Calculated properties

When a Sb_Se center in Pb₂SeTe (space group No. 160) (substituted fraction x = 1/7) is calculated with revM11, the maximum local spin moment is 0.154 μB. When the (101̄0) surface of AgCuF₆ (space group No. 148) (6.1 Å thin film) is calculated with DFT (r2SCAN) (remark: doubtful), the maximum local spin moment is 1.056 μB. We ran DFT (r2SCAN) on the (101) surface of Fe₅Co₃Pd₂ (space group No. 123) (8.1 Å thin film) (remark: doubtful: the result may have an error that comes from the set-up or the analysis) and found that its maximum local spin moment is 3.396 μB. When the (110) surface of LiBa₂RuO₆ (space group No. 225) (5.6 Å thin film) is calculated with DFT (r2SCAN), the maximum local spin moment is 0.506 μB. We ran DFT (PBEsol) on a Zr_Gd center in half-Heusler GdNiSb (substituted fraction x = 1/8) (remark: doubtful) and found that its maximum local spin moment is 6.801 μB. When a Sc_Zr center in a sheet of ZrTiSe₂Te₂ (substituted fraction x = 1/12) is calculated with BEEF-vdW, the maximum local spin moment is 0.092 μB. We ran rev-vdW-DF2 on NiTcBr6 (space group P-31m) (remark: doubtful: the run may have ended in a false, metastable or unconverged electronic or spin state) and found that its maximum local spin moment is 1.253 μB. We ran hybrid DFT (HSE06) on an ultrathin sheet of Fe₂Ga₂S₅ (space group No. 164) (2-layer stack) (remark: not the ground state) and found that its maximum local spin moment is 3.626 μB. When Pb substituting for Ga in KGaPo2 (space group I4/mcm) (1 in 8) is calculated with revPBE0, the maximum local spin moment is 0.105 μB. When the (010) surface of V2Ti2O7 (space group P-1) (5.0 Å film) is calculated with DFT-LDA, the maximum local spin moment is 1.941 μB. We ran hybrid DFT (HSE06) on an ultrathin sheet of MnAs₂F₁₂ (space group No. 2) (2-layer stack) and found that its maximum local spin moment is 4.480 μB. We ran hybrid DFT (HSE06) on an ultrathin sheet of NbCr₂Se₆ and found that its maximum local spin moment is 2.902 μB.